First-principles data

| formula | system | theory | remark | result |
|---|---|---|---|---|
| α-cristobalite SiO₂(101) slab with single (Q3) silanols at a coverage of 4.9 nm⁻² | Cl atom (in C2H5Cl3Ta; bonded to Ta; accepting an H bond from O; one of 3 alike) of the adsorbed product of the step O-TaCl4* + BEt3 → O-TaEtCl3* + BEt2Cl (earlier: TaCl5 binds at O-H and loses Cl as HCl), adsorbate coverage of 0.61 per nm² | r2SCAN ΔSCF on r2SCAN+rVV10 geometries | its lab check passed, but had no case like this; the product may have lower forms | E_B(Cl 2p3/2) (adsorbate-free surface E_vac = 0, calibrated to one experimental line) 204.93 eV |
| pristine molybdenum (110) substrate | Cl atom (bonded to 3 Mo of the surface) of the adsorbed product of the step SiCl4 → SiCl3* + Cl*, adsorbate coverage of 0.89 per nm² | PBEsol ΔSCF on r2SCAN+rVV10 geometries | its lab check passed, but had no case like this; the product may have lower forms | Cl 2p3/2 core-level binding energy (CLBE, Fermi-level reference, aligned to one measured peak) 199.45 eV |
| bare (0001)-oriented β-Si₃N₄ surface | Cl atom (in Cl3Si; bonded to Si; one of 2 alike) of reacted SiCl4 (split into Cl3Si (on N and Si) and Cl (on Si)), adsorbate coverage of 0.67 per nm² | HSE06 ΔSCF on r2SCAN+rVV10 geometries | its lab check passed, but had no case like this; the surface is metastable, as it has a lower form; other products may be lower | E_B(Cl 2p3/2) (adsorbate-free surface E_vac = 0, calibrated to one experimental line) 205.62 eV |
| bare RuAl(110) | Cl atom (bonded to Nb, and to Ru of the surface; one of 4 alike) of intact adsorbed NbCl5, coverage 1.00 per nm² | PBEsol ΔSCF on r2SCAN+rVV10 geometries | its lab check passed, but had no case like this; at best metastable, as a reacted form is lower | Cl 2p3/2 core-level binding energy (CLBE, Fermi-level reference, aligned to one measured peak) 198.66 eV |
| bare α-Al2O3(0001) | Cl atom (bonded to Al of the surface) of reacted NbCl5 (split into Cl4Nb (on Al and O) and Cl (on Al)), coverage 0.73 per nm² | r2SCAN ΔSCF on r2SCAN+rVV10 geometries | its lab check passed, but had no case like this; other products may be lower | E_B(Cl 2p3/2) (adsorbate-free surface E_vac = 0, calibrated to one experimental line) 202.97 eV |
| pristine iridium (111) substrate | Cl atom (bonded to Ta, and to Ir of the surface; one of 4 alike) of intact adsorbed TaCl5, adsorbate coverage of 0.98 per nm² | r2SCAN ΔSCF on r2SCAN+rVV10 geometries | its lab check passed, but had no case like this | Cl 2p3/2 core-level binding energy (CLBE, Fermi-level reference, aligned to one measured peak) 198.22 eV |
| Ru(0001)-p(2×2)-O (θ = 1/4, hcp sites) | Cl atom (bonded to 3 Ru of the surface) of reacted BCl3 (split into BCl2 (on O and Ru) and Cl (on Ru)), adsorbate coverage of 0.99 per nm² | RPBE ΔSCF on r2SCAN+rVV10 geometries | its lab check passed, but had no case like this; other products may be lower | Cl 2p3/2 core-level binding energy (CLBE, Fermi-level reference, aligned to one measured peak) 198.84 eV |